DFT results

At the DFT (r2SCAN) level, tetragonal Na5Ru2P2 in No. 139 shows a shear modulus of 17 GPa and a Young's modulus of 42 GPa.
According to DFT (r2SCAN), cubic HfTa3C4 in No. 221 has a shear modulus of 227.6 GPa and a Young's modulus of 551 GPa.
According to DFT (r2SCAN), Pr2MoO6 in I41/acd has a shear modulus of 50 GPa and a Young's modulus of 131 GPa.
At the DFT (r2SCAN) level, orthorhombic FeNiB2 in No. 38 shows a shear modulus of 155 GPa and a Young's modulus of 388 GPa.
According to DFT (r2SCAN), orthorhombic TaCoSi in No. 62 has a shear modulus of 150.4 GPa and a Young's modulus of 377 GPa.
According to r2SCAN+rVV10, HgTlSi5As3 in P3m1 has a shear modulus of 18 GPa and a Young's modulus of 45 GPa.
At the DFT (r2SCAN) level, B1 lithium chloride shows a shear modulus of 23.9 GPa and a Young's modulus of 58 GPa. In the lab, LiCl (Fm-3m) shows a shear modulus of 19.26 GPa (rock salt, 295 K, Hill average of measured single-crystal constants, ultrasonic pulse) and a Young's modulus of 47.97 GPa (NaCl structure, polycrystal, 298 K, Voigt-Reuss-Hill average of single-crystal constants, from single-crystal elastic constants).
According to r2SCAN+rVV10, orthorhombic SrLuMgInSe5 in No. 36 has a shear modulus of 29 GPa and a Young's modulus of 75 GPa.